Computed values

fluorite-type NbH2 in Fm-3m / r²SCAN / Fermi-level DOS projected onto Nb 4d orbitals (per eV per Nb atom): 0.90 / Fermi-level DOS projected onto H 1s orbitals (per eV per H atom): 0.006
ZnPd₅S in P4/mmm, tetragonal / r²SCAN / Fermi-level DOS projected onto Pd 4d orbitals (per eV per Pd atom): 0.28 / Fermi-level DOS projected onto Zn 3d orbitals (per eV per Zn atom): 0.003 / Fermi-level DOS projected onto S 3p orbitals (per eV per S atom): 0.45
ZrInBa₂O₆ in Fm3̄m, cubic / r²SCAN / Fermi-level DOS projected onto Ba 5d orbitals (per eV per Ba atom): 0.034 / Fermi-level DOS projected onto In 5s orbitals (per eV per In atom): 0.001 / Fermi-level DOS projected onto In 5p orbitals (per eV per In atom): 0.013 / Fermi-level DOS projected onto Zr 4d orbitals (per eV per Zr atom): 0.016 / Fermi-level DOS projected onto O 2p orbitals (per eV per O atom): 0.89
Cu₂Pd in C2/m, monoclinic / r²SCAN / Fermi-level DOS projected onto Pd 4d orbitals (per eV per Pd atom): 0.21 / Fermi-level DOS projected onto Cu 3d orbitals (per eV per Cu atom): 0.13
SnGaSc in Cmcm, orthorhombic / r²SCAN / Fermi-level DOS projected onto Sc 3d orbitals (per eV per Sc atom): 0.81 / Fermi-level DOS projected onto Ga 4s orbitals (per eV per Ga atom): 0.053 / Fermi-level DOS projected onto Ga 4p orbitals (per eV per Ga atom): 0.35 / Fermi-level DOS projected onto Sn 5s orbitals (per eV per Sn atom): 0.027 / Fermi-level DOS projected onto Sn 5p orbitals (per eV per Sn atom): 0.20
LaCa₅Te₆ in C2/m, monoclinic / r²SCAN+rVV10 / Fermi-level DOS projected onto Ca 3d orbitals (per eV per Ca atom): 0.29 / Fermi-level DOS projected onto La 5d orbitals (per eV per La atom): 0.99 / Fermi-level DOS projected onto La 4f orbitals (per eV per La atom): 0.11 / Fermi-level DOS projected onto Te 5s orbitals (per eV per Te atom): 0.001 / Fermi-level DOS projected onto Te 5p orbitals (per eV per Te atom): 0.027
Ir₃Rh₃Ti₂ in Pm, monoclinic / r²SCAN / Fermi-level DOS projected onto Ti 3d orbitals (per eV per Ti atom): 0.79 / Fermi-level DOS projected onto Rh 4d orbitals (per eV per Rh atom): 0.50 / Fermi-level DOS projected onto Ir 5d orbitals (per eV per Ir atom): 0.49
Zn₁₂Pt₇Ba₂ in P6̄, hexagonal / r²SCAN / Fermi-level DOS projected onto Ba 5d orbitals (per eV per Ba atom): 0.59 / Fermi-level DOS projected onto Pt 5d orbitals (per eV per Pt atom): 0.17 / Fermi-level DOS projected onto Zn 3d orbitals (per eV per Zn atom): 0.007